- Zn2MgO3 in P-3m1, trigonal: HSE06 average volume per atom 10 Å³/atom